First-principles data

r2SCAN gives an O atom (bonded to 3 In and 1 Ga; 2.39 Å from the defect) at interstitial H (charge -1; as H on metal; nearest metals In at 1.8 Å, In at 2.0 Å, In at 2.1 Å, Ga at 3.2 Å and In at 3.5 Å) in amorphous In-Ga-O with In:Ga = 2:1 (remark: such values missed their lab check; a learned potential made the glass; usually not the lowest form at this charge) a ¹⁷O quadrupolar coupling constant C_Q of -2.53 MHz and an EFG asymmetry parameter η of 0.17.
r2SCAN gives an O atom (bonded to 3 In and 1 Zn; 2.76 Å from the defect) at an O vacancy holding one H (charge -1; as H on metal; the missing O was bonded to 2 In and 2 Zn; nearest metals Zn at 1.7 Å, Zn at 2.0 Å, In at 2.3 Å, In at 2.4 Å and Ga at 3.5 Å) in a-In–Ga–Zn–O with cation ratio In:Ga:Zn = 5:1:3 (remark: not checked against measurements; a learned potential made the glass; it may ionize in a larger cell; metals trap two of the electrons, and in HSE06 such forms are almost never as stable as charge +1; without the cell's charged background, about 0.2 eV higher per unit of positive charge; with the core hole its sign may differ) an initial-state O 1s core-level binding energy shift relative to the O average in the defect-free film of -0.35 eV and an O 1s BE shift (initial state only, same atom, defective minus pristine) of 0.12 eV.
DD-r2SCAN gives a carbon dopant on a silicon site paired with a carbon dopant on a silicon site in beta-silicon nitride (total spin moment of 1 μB in the -1 charge state and 0 μB in the -2 charge state, with a metastable structure in the -2 charge state) (remark: one charge is never the lowest (negative U); such values missed their lab check) a relaxation energy in charge state -1, from the equilibrium geometry of charge state -2 of 1.20 eV, a S$_{HR}$ in charge state -1, from the geometry of charge state -2 of 19, a ħω_eff, charge state q = -1, along the -1/-2 configuration coordinate of 56 meV, a relaxation energy in charge state -2, from the equilibrium geometry of charge state -1 of 0.81 eV, a S$_{HR}$ in charge state -2, from the geometry of charge state -1 of 12 and a ħω_eff, charge state q = -2, along the -1/-2 configuration coordinate of 56 meV.
DD-PBE0 on HSE06 geometries gives In on Hf's site next to Ta on Hf's site in monoclinic HfO2 [P21/c] (charge -1, spin 1/2, about C1 symmetry, nucleus: O with 1 Hf at 2.01 Å, 1 Ta at 2.01 Å and 1 In at 2.24 Å, 2.01 Å from the atom with the most spin) an isotropic ¹⁷O HFCC of 4.66 MHz, an anisotropic part b of the ¹⁷O hyperfine interaction (A∥ = a$_{iso}$ + 2b) of -2.81 MHz and a N↑ − N↓ in the atom's Voronoi cell of 0.033 electrons.
HSE06 predicts that a silver dopant on a zirconium site in HZO [No. 65] (remark: less sure for a partly filled d or f shell; a charge may not be stable; the host's gap may be too narrow) has a donor level (+1/0) above E$_v$ of 0.78 eV, a donor level (+1/0) below E$_c$ of 4.58 eV, an acceptor level (0/-1) above E$_v$ of 0.99 eV and an acceptor level (0/-1) below E$_c$ of 4.37 eV.
r2SCAN predicts that a sulfur dopant on a nitrogen site paired with a beryllium dopant on an aluminum site in w-aluminum nitride (defect charge of 0) has a ⟨q$_{Bader}$⟩ over 2 Al atoms at 3.7 Å from the defect centre of 2.40 e and an atoms-in-molecules (AIM) charge of one nitrogen atom 5.4 Å from the defect's center of -2.40 e.
ωB97M-V/SMD//B3LYP-D4 predicts that the first transition state in the aqueous oxidation of the Si-Si bond of SiH2-SiH2 in the ring SiH2(SiH2)4 (a cluster model of amorphous silicon) by peracetic acid (3 further explicit waters, etchant at 1 mol/L, multistep oxidation; at this point: Si-O forms and 3 H transfers) has a Wiberg bond order between the central Si and the leaving Si of 0.94, a net atomic charge of the silicon centre from intrinsic atomic orbitals of 0.45 e, an IAO charge q(Si) of the leaving atom of 0.16 e and a WBI of the forming Si–O bond of 0.29.
r2SCAN with a full core hole predicts that an O atom (neighbours Ga at 1.85 Å (which has 4 O), Ga at 1.87 Å (4 O), In at 2.13 Å (5 O)) in a-In–Ga–Zn–O with cation ratio In:Ga:Zn = 1:3:2 (defect-free, melt-quenched sample 7, broadened by 1 eV, energy scale aligned to the experimental peak of ZnO) (remark: such values missed their lab check; a learned potential made the glass) has an E$_{onset}$ (O K-edge, σ = 0.25 Mb) of 532.56 eV, an O K-edge XAS intensity-weighted average energy (IWAE, 528–548 eV) of 538.77 eV, a 1st peak energy in O K-XANES (of 5 peaks) of 534.1 eV, an energy position of oxygen K-edge XANES peak 2 of 5 of 535.8 eV, a position of the 3rd of 5 oxygen K-edge X-ray absorption peaks of 537.8 eV and a position of the 4th of 5 absorption peaks at the O K edge of 540.5 eV.
ωB97X-D3(BJ) predicts that the transition state for the gas-phase protolysis reaction SiH(CH$_3$)(OH)$_2$ + H$_2$O → SiH(OH)$_3$ + CH$_4$ (singlet pathway) has an imaginary frequency ν‡ (absolute value) of 1314 1/cm, a bond length d_Si–H of the additional bond between the two reacting species of 1.81 Å, a Mayer bond index of the additional Si–H bond joining the two reactants of 0.15 and a Hirshfeld fragment charge (first reactant) of -0.01 e.
HSE06 on r2SCAN+rVV10 geometries gives polar orthorhombic (Pca21) Hf$_{0.5}$Zr$_{0.5}$O$_2$ with Sr on 3.12% of the cation sites and Ta on 6.25% of the cation sites (stress-free, one Zr$_{15}$Hf$_{14}$Ta$_2$SrO$_{64}$ SQS, homogeneous ferroelectric reversal along the tetragonal-mediated path) a calculated band gap E$_g$ (at the transition state) of 5.5 eV.
HSE06 ΔSCF on r2SCAN geometries gives a nitrogen dopant on an oxygen site paired with a gallium dopant on an aluminum site in sapphire (alumina) (charge +3, atom: Ga with 5 O at 1.82 to 2.12 Å, part of the defect) (remark: such values missed their lab check, which had only other elements) a Ga 2p core-level binding energy shift relative to substitutional Ga on the Al site in charge state 0 of 1.45 eV.
r2SCAN ΔSCF predicts that a Zn atom (neighbours O at 1.89, 1.95, 2.02 and 2.06 Å; nearest metal In at 3.03 Å; 2.35 Å from the defect) at interstitial H (charge +1; as a hydroxyl; nearest metals Zn at 2.4 Å, Zn at 2.4 Å, In at 2.7 Å, In at 2.9 Å and Ga at 3.0 Å) in a-In–Ga–Zn–O with cation ratio In:Ga:Zn = 3:1:1 (remark: not checked against measurements; a learned potential made the glass; without the cell's charged background, about 0.2 eV higher per unit of positive charge) has a zinc 2p core-level binding energy minus its mean value in the film without defects of 0.29 eV.